Computed values

- Na3Sr3Bi2P [P-62m]: r2SCAN+rVV10 electron density-of-states effective mass 0.13 m_0, effective density of states in the conduction band at 300 K 1.2e+18 cm⁻³, energy offset of the second conduction band from the first 0.30 eV, mh 0.31 m_0, m*_DOS,h 0.69 m_0, valence band effective density of states Nv at 300 K 1.4e+19 cm⁻³
- triclinic Sr2MnN3 [P-1]: r2SCAN C11 136 GPa, C12 47.5 GPa, C13 59.0 GPa, C22 193 GPa, C23 63.3 GPa, C33 198 GPa
- Cs3NdAc2Te6 [C2/m]: r2SCAN+rVV10 (remark: 4f levels left out) formation energy relative to the convex hull 4 meV/atom, mass density 5.53 g/cm³, ΔHf (incl. SOC) -1.725 eV/atom
- Ta4Nb4Pt [I4/mmm]: r2SCAN (remark: metallic, and in good metals electrons carry most of the heat) B/G 2.92, P-wave velocity VP 4.71 km/s, sound velocity vT (shear mode) 2.28 km/s, mean sound speed 2.57 km/s, Debye temperature TD 294 K, minimum lattice thermal conductivity κ_min 0.76 W/mK
- monoclinic EuCrO4(OH) [P21/c]: r2SCAN ΔHf -2.18 eV/atom
- CrAsS [Pca21]: r2SCAN T_Curie 489 K, magnetic ordering temperature in the mean-field approximation 614 K, ΘCW 614 K, magnon band width 143 meV, spin-wave stiffness coefficient 333 meV Å², exchange stiffness parameter 7.6 pJ/m
- Ca3Cu2Zn2P4 [P-3m1]: r2SCAN electric field gradient (EFG) Vzz at copper nuclei 11.5 ×10²¹ V/m², EFG asymmetry parameter η at the Cu site 0.00, abs(CQ) for Cu 60.9 MHz, max. NQR freq. (Cu) 30.5 MHz, electric field gradient (EFG) Vzz at zinc nuclei 1.68 ×10²¹ V/m², EFG asymmetry parameter η at the Zn site 0.00
- rhombohedral K4Pu3ZrTe8 [R-3m]: r2SCAN+rVV10 magnetization 0.33 T, P(EF) 100 %
- orthorhombic Ca4MgN [Cmcm]: r2SCAN+rVV10 mass density 1.95 g/cm³
- orthorhombic CaNiAl [Pnma]: r2SCAN per-atom electron population of the occupied Ni(3d) states 9.0, Ni 3d-band center vs. EF (occupied states) -1.67 eV, per-atom electron population of the occupied Al(3p) states 2.7, Al 3p-band center vs. EF (occupied states) -2.50 eV
- triclinic C16H11ClN2O4 [P-1]: r2SCAN+rVV10 shifted to the HSE06 gap threshold energy for direct absorption of 1 per micrometer 3.18 eV, calculated excess of the optical onset over the energy gap 0.09 eV, threshold energy for direct absorption of 10 per micrometer 3.87 eV, linear absorption coefficient (direct transitions, 589 nm) 0.00 per μm, limiting efficiency of a 0.5-micrometre-thick solar cell based on the direct absorption spectrum 2.8 %
- tetragonal Ag2HgCl4 [I-42m]: r2SCAN+rVV10 calculated electronic band gap 1.47 eV
- monoclinic Sc2Zr4In3N3 [C2/c]: r2SCAN calculated electronic band gap 0.00 eV
- tetragonal Co2NiZn [P4mm]: r2SCAN plasma frequency ωp 4.53 eV, Fermi velocity vF (rms) 3.77 ×10⁵ m/s, interconnect figure of merit ρλ 10.1 ×10⁻¹⁶ Ω m², ωp,min 2.94 eV, maximum plasma frequency 5.14 eV, ρλ product along the best axis 7.66 ×10⁻¹⁶ Ω m²
- triclinic Na2Se2O7 [P-1]: r2SCAN B0 30 GPa
- triclinic C15H10Cl2N2O2 [P-1]: r2SCAN+rVV10 average volume per atom 10.8 Å^3/atom